Calculated properties

* W(110) (clean) vs. a-SiO2 (4.1 OH nm⁻²), initial uptake of trichloro(cyclopentadienyl)hafnium after the inhibitor aniline (100 Pa; a full layer wherever it stays), precursor at 10 Pa: transition-state theory on optB88-vdW//r2SCAN+rVV10 (no better than guessing on published processes) (remark: r2SCAN+rVV10 missed its lab check on sticking probabilities; first steps on ideal surfaces, not a film's selectivity; one patch of a glass that a learned potential made; the limits are for a further step that takes 1 s or no time; the slab has a lower form; this approach missed its lab check on selectivity; uptake on SiO2 may be too low; uptake on W(110) may be too high) minimum log10 ratio of the uptake rate on W(110) to that on SiO2 at 150 °C -2.6, minimum log10 ratio of the uptake rate on W(110) to that on SiO2 at 250 °C -2.3, minimum log10 ratio of the uptake rate on W(110) to that on SiO2 at 350 °C -1.8, upper limit of log10 of the uptake rate on W(110) over that on SiO2 at 150 °C 0.2, upper limit of log10 of the uptake rate on W(110) over that on SiO2 at 250 °C 0.9, upper limit of log10 of the uptake rate on W(110) over that on SiO2 at 350 °C 1.5